At the r²SCAN+rVV10 level, Ca6Bi2P (space group P21/c) shows an average Bader volume of Ca of 19.0 Å³, an average Bader volume of Bi of 63.2 Å³ and an average Bader volume of P of 40.0 Å³.
According to DFT (r2SCAN), Y7Mg2Co2 (space group Imm2) has an average Bader volume of Y of 23.4 Å³, an average Bader volume of Mg of 35.5 Å³ and an average Bader volume of Co of 33.5 Å³.
At the DFT (r2SCAN) level, Pd4Pt2Ga (space group P1) shows an average Bader volume of Pd of 14.8 Å³, an average Bader volume of Pt of 16.8 Å³ and an average Bader volume of Ga of 11.3 Å³.
At the DFT (r2SCAN) level, Sc2Ag2In (space group P4/mbm) shows an average Bader volume of Sc of 12.1 Å³, an average Bader volume of Ag of 25.5 Å³ and an average Bader volume of In of 27.6 Å³.
According to DFT (r2SCAN), Fe2Rh4Ir3 (space group C2/m) has an average Bader volume of Fe of 9.6 Å³, an average Bader volume of Rh of 14.0 Å³ and an average Bader volume of Ir of 15.8 Å³.
At the r²SCAN+rVV10 level, Tl3Pb2US6 (space group C2/m) shows an average Bader volume of Tl of 30.2 Å³, an average Bader volume of Pb of 24.5 Å³, an average Bader volume of U of 18.6 Å³ and an average Bader volume of S of 28.1 Å³.
According to r²SCAN+U+rVV10, Ga2TiF6 (space group C2/m) has an average Bader volume of Ga of 22.4 Å³, an average Bader volume of Ti of 6.5 Å³ and an average Bader volume of F of 14.1 Å³.
According to r²SCAN+U, CaWBO5 (space group C2/c) has an average Bader volume of Ca of 11.8 Å³, an average Bader volume of W of 9.5 Å³, an average Bader volume of B of 1.2 Å³ and an average Bader volume of O of 12.9 Å³.
According to r²SCAN+U+rVV10, Tl3Mn2Br8 (space group C2/m) has an average Bader volume of Tl of 32.5 Å³, an average Bader volume of Mn of 14.4 Å³ and an average Bader volume of Br of 39.0 Å³.
At the r²SCAN+U level, RbNa2TiF6 (space group Pnnm) shows an average Bader volume of Rb of 26.0 Å³, an average Bader volume of Na of 8.7 Å³, an average Bader volume of Ti of 8.0 Å³ and an average Bader volume of F of 16.3 Å³.
At the r²SCAN+rVV10 level, Rb5AuO2 (space group Cmcm) shows an average Bader volume of Rb of 29.9 Å³, an average Bader volume of Au of 49.5 Å³ and an average Bader volume of O of 21.7 Å³.
According to DFT (r2SCAN), RuAu5Zn6 (space group Cmmm) has an average Bader volume of Ru of 17.0 Å³, an average Bader volume of Au of 19.4 Å³ and an average Bader volume of Zn of 11.4 Å³.
At the DFT (r2SCAN) level, Na10YbSn12 (space group I-43m) shows an average Bader volume of Na of 11.7 Å³, an average Bader volume of Yb of 18.9 Å³ and an average Bader volume of Sn of 47.1 Å³.
According to r²SCAN+rVV10, Cs6H3ClF2 (space group C2/m) has an average Bader volume of Cs of 39.6 Å³, an average Bader volume of H of 20.3 Å³, an average Bader volume of Cl of 35.5 Å³ and an average Bader volume of F of 19.2 Å³.
According to r²SCAN+rVV10, Tl2InPaS5 (space group Cmc21) has an average Bader volume of Tl of 29.4 Å³, an average Bader volume of In of 17.9 Å³, an average Bader volume of Pa of 19.1 Å³ and an average Bader volume of S of 28.9 Å³.
According to r²SCAN+rVV10, Cs4AuH2Cl (space group P2/m) has an average Bader volume of Cs of 41.1 Å³, an average Bader volume of Au of 47.9 Å³, an average Bader volume of H of 21.3 Å³ and an average Bader volume of Cl of 39.1 Å³.